DFT results

Compound, Space group, Case, Method, Remark, Result
tetragonal rutile tin(IV) oxide, -, uniaxial strain ε = -0.8% along [001], rigid-ion Morse (force field), -, lowest optical phonon frequency at Γ (imaginary shown as negative) 170.8 cm^-1
monoclinic hafnium(IV) oxide, P2₁/c, -, r²SCAN, -, lowest optical phonon frequency at Γ (imaginary shown as negative) 112.7 cm^-1
ScInO3, Cm, -, MACE-MPA-0 (machine-learned potential), -, lowest optical phonon frequency at Γ (imaginary shown as negative) 56.76 cm^-1
cubic Ag2O, Pn-3m, -, PBEsol, -, lowest optical phonon frequency at Γ (imaginary shown as negative) 42.84 cm^-1
orthorhombic Hg₂ZnSTe₂, Imm2, -, Stillinger-Weber (force field), -, lowest optical phonon frequency at Γ (imaginary shown as negative) 46.53 cm^-1
ReO3-type tungstia, -, "biaxial ε∥ = +2%, (001) plane", PBE, -, lowest optical phonon frequency at Γ (imaginary shown as negative) -387.0 cm^-1
monoclinic Ti₃N₂P₂, P2₁/m, -, PBEsol, -, lowest optical phonon frequency at Γ (imaginary shown as negative) -143.4 cm^-1
wurtzite lithium bromide, -, -, PBE+D3, -, lowest optical phonon frequency at Γ (imaginary shown as negative) 42.67 cm^-1
orthorhombic MoAg, Cmmm, sheared by +1.5% between the [010] and [100] axes, PBEsol, -, lowest optical phonon frequency at Γ (imaginary shown as negative) 71.67 cm^-1
tetragonal Ba₂ScVN₄, P4mm, -, PET-OMAD-S (machine-learned potential), -, lowest optical phonon frequency at Γ (imaginary shown as negative) 93.64 cm^-1
2H-WSSe, P63mc, -, GFN1-xTB (tight binding), doubtful: it relaxed to a cell whose proportions differ from the given one's by over 8%, lowest optical phonon frequency at Γ (imaginary shown as negative) 23.44 cm^-1
monoclinic sodium aluminum molybdate, P2, -, PET-MAD-S 1.6 (machine-learned potential), -, lowest optical phonon frequency at Γ (imaginary shown as negative) 86.73 cm^-1
Ru2SnSi, P-6m2, -, PET-OMat-S (machine-learned potential), -, lowest optical phonon frequency at Γ (imaginary shown as negative) -158.7 cm^-1
beta-indium(II) selenide, -, "biaxial ε∥ = -1.5%, (0001) plane", LDA, -, lowest optical phonon frequency at Γ (imaginary shown as negative) 17.16 cm^-1
L12 PaIr₃, -, "biaxial ε∥ = -2.4%, (001) plane", PET-MAD-S 1.6 (machine-learned potential), -, lowest optical phonon frequency at Γ (imaginary shown as negative) 112.2 cm^-1
hexagonal La₅Pb₃Br, P6₃/mcm, constrained to the La₅Pb₃Cl lattice, r²SCAN, -, lowest optical phonon frequency at Γ (imaginary shown as negative) 34.40 cm^-1
tetragonal CaCuGaP₂, I-4m2, -, WC, -, lowest optical phonon frequency at Γ (imaginary shown as negative) 93.06 cm^-1
rhombohedral HfTi₂Nb₂N₅, R3m, -, MACE-MPA-0 (machine-learned potential), -, lowest optical phonon frequency at Γ (imaginary shown as negative) 76.58 cm^-1
rock-salt columbium carbide, Fm-3m, "+2.25% biaxial strain parallel to (001), zero out-of-plane strain", PET-OMat-S (machine-learned potential), -, lowest optical phonon frequency at Γ (imaginary shown as negative) 415.8 cm^-1
trigonal In₃P₂As, P3m1, -, r²SCAN, -, lowest optical phonon frequency at Γ (imaginary shown as negative) 44.65 cm^-1
rhombohedral InGa₂Sb₃, R3, -, MACE-MPA-0 (machine-learned potential), -, lowest optical phonon frequency at Γ (imaginary shown as negative) 44.14 cm^-1
ThRh2Si2, I4/mmm, -1.2% biaxial strain in the (100) plane, PBEsol, -, lowest optical phonon frequency at Γ (imaginary shown as negative) 120.1 cm^-1
monoclinic HfSnGeSiS₈, P2, -, MACE-MPA-0 (machine-learned potential), -, lowest optical phonon frequency at Γ (imaginary shown as negative) 21.23 cm^-1
Pb2SeTe, P3m1, on the lattice of Hg2SeTe, PBE, -, lowest optical phonon frequency at Γ (imaginary shown as negative) 24.20 cm^-1
orthorhombic BaPbTi₂O₆, Pmm2, constrained to the SrPbTi₂O₆ lattice, PBE, -, lowest optical phonon frequency at Γ (imaginary shown as negative) 69.20 cm^-1; direction-averaged optical dielectric constant 5.704; static refractive index n(0) averaged over directions 2.388
corundum-type dirhodium trioxide, -, "biaxial ε∥ = +2%, (0001) plane", PBE, -, lowest optical phonon frequency at Γ (imaginary shown as negative) 185.5 cm^-1
rhombohedral Zn₂SeTe, R3m, "biaxial ε∥ = +0.5%, (0001) plane", PET-OMat-S (machine-learned potential), -, lowest optical phonon frequency at Γ (imaginary shown as negative) 43.34 cm^-1
defect chalcopyrite HgGa2Se4, I-4, -, PBEsol, -, lowest optical phonon frequency at Γ (imaginary shown as negative) 49.57 cm^-1
orthorhombic MgAg₂, Immm, "-2.25% [001] uniaxial strain, lateral dimensions fixed", LDA, -, lowest optical phonon frequency at Γ (imaginary shown as negative) 117.5 cm^-1
CaCl2-type CaBr2, Pnnm, "+2.4% biaxial strain in the (100) plane, other dimensions held", vdW-DF-cx, -, lowest optical phonon frequency at Γ (imaginary shown as negative) 38.02 cm^-1
rhombohedral copper chromium disulfide, R3m, "biaxial ε∥ = +3%, (0001) plane", r²SCAN, -, lowest optical phonon frequency at Γ (imaginary shown as negative) 67.01 cm^-1
CaCdF4, P4/mmm, "+1.6% biaxial strain in the (100) plane, other dimensions held", PBE, -, lowest optical phonon frequency at Γ (imaginary shown as negative) 72.52 cm^-1